cubic TiNiPtAl [#216] by DFT-PBEsol → density of states within about 0.2 eV of the Fermi level 0.840 states/eV per atom, mean Fermi velocity 2.883 10⁵ m/s
monoclinic ZnInGeAs3 [#8], +1.5% biaxial strain in the (001) plane by optB88-vdW → density of states within about 0.2 eV of the Fermi level 0.038 states/eV per atom
Co6Pt2FeNi [Amm2] by GAM → density of states within about 0.2 eV of the Fermi level 0.945 states/eV per atom, spin polarisation near the Fermi level -69.37 %, largest spin moment on one atom 2.933 μB
rhombohedral Nb4AlC2 [#166] by DFT-HSE06 → density of states within about 0.2 eV of the Fermi level 0.406 states/eV per atom
tetragonal V3PdCu [#107], +3% biaxial strain in the (001) plane by MS1 → density of states within about 0.2 eV of the Fermi level 0.807 states/eV per atom
orthorhombic MoP2 [#36], at 6 GPa by BEEF-vdW → density of states within about 0.2 eV of the Fermi level 0.168 states/eV per atom
tetragonal Cd5Li4 [#139], on the lattice of Au5Li4 by GAM (remark: doubtful) → density of states within about 0.2 eV of the Fermi level 0.293 states/eV per atom
NbGeO4 [I-4] by DFT (LDA) → density of states within about 0.2 eV of the Fermi level 0.458 states/eV per atom
Li2CdSi [Fm-3m] by DFT-PBEsol → density of states within about 0.2 eV of the Fermi level 0.328 states/eV per atom, mean Fermi velocity 8.188 10⁵ m/s, shear modulus (Hill average) 19.87 GPa, Young's modulus (Hill average) 52.45 GPa, elastic constant C11 52.10 GPa, elastic constant C12 46.83 GPa
orthorhombic PdNiPtSi2 [#26], +1.2% biaxial strain in the (100) plane by rMS-RPBEl → density of states within about 0.2 eV of the Fermi level 0.161 states/eV per atom
rhombohedral Cu6Sn [#166], +0.75% biaxial strain in the (10-10) plane by DFT-HSE06 → density of states within about 0.2 eV of the Fermi level 0.223 states/eV per atom
tetragonal PtCu5 [#123] by r2SCAN+SOC → density of states within about 0.2 eV of the Fermi level 0.353 states/eV per atom
orthorhombic AgNiCuAl [#47] by DFT-r2SCAN → density of states within about 0.2 eV of the Fermi level 0.405 states/eV per atom, mean Fermi velocity 6.329 10⁵ m/s
TaPt5 [P-62m] by r2SCAN-L → density of states within about 0.2 eV of the Fermi level 0.710 states/eV per atom
cubic Ir7In [#225], on the lattice of Pt7In by rSCAN (remark: doubtful) → density of states within about 0.2 eV of the Fermi level 0.787 states/eV per atom
trigonal Zr2TiSe3Te3 [#156], at 4.5 GPa by rev-vdW-DF2 → density of states within about 0.2 eV of the Fermi level 0.340 states/eV per atom